Simulation summary

We ran HSE06 on MnAl12 (space group Im-3) and found that its density of states within about 0.4 eV of the Fermi energy is 0.197 states/eV per atom.
When Co5Cu4Ge2Sb (space group P3m1) is calculated with OFR2, the density of states within about 0.4 eV of the Fermi energy is 0.769 states/eV per atom, the spin polarization P close to the Fermi level is -44.63 % and the highest spin magnetic moment among all atomic sites is 1.519 μB.
We ran LAK on Ti₄RuFe₃ (space group I4/mmm, #139) and found that its density of states within about 0.4 eV of the Fermi energy is 0.202 states/eV per atom.
We ran HSE06 on FeNiCo₁₆ (space group C2/m, #12) and found that its density of states within about 0.4 eV of the Fermi energy is 0.229 states/eV per atom, its spin polarization P close to the Fermi level is -12.06 % and its highest spin magnetic moment among all atomic sites is 3.344 μB.
We ran LDA+U on VNbO₄ (space group Cmm2, #35) (120° spiral spin structure) and found that its density of states within about 0.4 eV of the Fermi energy is 0.226 states/eV per atom, its highest spin magnetic moment among all atomic sites is 1.754 μB and its energy with respect to the calculation started from parallel spins is -125.6 meV per V atom.
We ran PBEsol on Ti2TaNbCo12 (space group P4/mmm) (+1.6% uniaxial strain along [100], other dimensions held) and found that its density of states within about 0.4 eV of the Fermi energy is 1.288 states/eV per atom, its energy relative to the unstrained structure is 2.939 meV per atom and its tension-positive uniaxial stress is 5.590 GPa.
When Cu₄PbSiS₄Se₂ (space group Cm, #8) is calculated with PBEsol, the density of states within about 0.4 eV of the Fermi energy is 0.326 states/eV per atom.
We ran r²SCAN on Sr2W3O8 (space group C2/m) (on the lattice of Sr2V3O8) (remark: doubtful: a missing or small moment may come from starting with too little spin, or none) and found that its density of states within about 0.4 eV of the Fermi energy is 0.412 states/eV per atom.
We ran PBEsol on Co₅Pt₆ (space group Immm, #71) and found that its density of states within about 0.4 eV of the Fermi energy is 1.224 states/eV per atom, its spin polarization P close to the Fermi level is -44.36 %, its Hill-averaged shear modulus G_H is 85.73 GPa, its VRH Young's modulus is 227.3 GPa, its highest spin magnetic moment among all atomic sites is 1.931 μB and its Voigt-Reuss-Hill Poisson ratio ν_VRH is 0.326.
We ran BEEF-vdW on Ni₃GeSe₂ (space group P6₃/mmc, #194) (with the lattice vectors of Ni₃GeTe₂) and found that its density of states within about 0.4 eV of the Fermi energy is 0.816 states/eV per atom.
We ran PBEsol on Sr₂RuMnO₆ (space group P4/mbm, #127) and found that its density of states within about 0.4 eV of the Fermi energy is 0.430 states/eV per atom, its spin polarization P close to the Fermi level is 23.57 % and its highest spin magnetic moment among all atomic sites is 2.513 μB.
When Sr2HfNiO6 (space group P4/mmm) (P4/mmm order with 67% unlike pairs) is calculated with PBEsol, the density of states within about 0.4 eV of the Fermi energy is 0.686 states/eV per atom and the total energy with respect to the Fm3̄m-ordered phase is 33.83 meV per atom.
We ran MS-B86bl on GaB₅N₃P₃ (space group Cm, #8) and found that its density of states within about 0.4 eV of the Fermi energy is 0.136 states/eV per atom.
We ran HSE06 on Cr₃PtAu₄ (space group P2/m, #10) (under uniaxial strain of -1.2% in the [100] direction) and found that its density of states within about 0.4 eV of the Fermi energy is 0.328 states/eV per atom and its highest spin magnetic moment among all atomic sites is 3.925 μB.
We ran rev-vdW-DF2 on VSSe (space group Cm, #8) (alternating spin-up and spin-down (010) planes) and found that its density of states within about 0.4 eV of the Fermi energy is 0.755 states/eV per atom, its highest spin magnetic moment among all atomic sites is 0.002 μB and its energy difference E − E_FM (reference initialized as FM) is 10.75 meV per V atom.
When NaRuO₃ (space group R3̄c, #167) is calculated with mTASK (remark: not the ground state), the density of states within about 0.4 eV of the Fermi energy is 0.341 states/eV per atom and the spin polarization P close to the Fermi level is 56.66 %.
We ran r²SCAN on YZr₄O₁₀ (space group I4/m, #87) (applied [110]–[001] shear of +4.5%) and found that its density of states within about 0.4 eV of the Fermi energy is 0.517 states/eV per atom, its energy relative to the unstrained structure is 4.856 meV per atom and its shear component of the stress tensor is 3.029 GPa.
We ran TM on WAs (space group Cmcm, #63) (under biaxial strain of +3% in the (001) plane) and found that its density of states within about 0.4 eV of the Fermi energy is 0.574 states/eV per atom.
When HfTi₂Si₃ (space group C2, #5) is calculated with MS-PBEl, the density of states within about 0.4 eV of the Fermi energy is 0.399 states/eV per atom.
We ran HSE06 on In₂Al₄N₃As₃ (space group Cm, #8) and found that its density of states within about 0.4 eV of the Fermi energy is 0.036 states/eV per atom.
We ran r²SCAN on Hf₂OsAl₃ (space group P6₃/mmc, #194) and found that its density of states within about 0.4 eV of the Fermi energy is 0.575 states/eV per atom, its Hill-averaged shear modulus G_H is 105.8 GPa, its VRH Young's modulus is 261.7 GPa, its elastic tensor component C11 is 283.7 GPa, its elastic tensor component C12 is 104.3 GPa and its elastic tensor component C13 is 99.10 GPa.
When CsMnFeO6 (space group P-31c) is calculated with PBEsol (remark: not the ground state), the density of states within about 0.4 eV of the Fermi energy is 0.396 states/eV per atom, the spin polarization P close to the Fermi level is 29.93 %, the highest spin magnetic moment among all atomic sites is 1.866 μB and the total energy with respect to the P3̄1m-ordered phase is -1.111 meV per atom.
When C12H8N2Te4 (space group P-1) (at 0.5 GPa) is calculated with MS1, the density of states within about 0.4 eV of the Fermi energy is 0.080 states/eV per atom.
We ran r²SCAN on MnFe11Ir4 (space group Pm-3m) (+1.6% biaxial strain in the (001) plane) and found that its density of states within about 0.4 eV of the Fermi energy is 0.579 states/eV per atom, its spin polarization P close to the Fermi level is -40.65 %, its highest spin magnetic moment among all atomic sites is 3.578 μB, its energy relative to the unstrained structure is 5.045 meV per atom and its mean in-plane stress σ_∥ (positive = tensile) is 3.883 GPa.